DFT results

## MnGaSi (P4/mmm)
r2SCAN results
enthalpy of formation: -0.1 eV per atom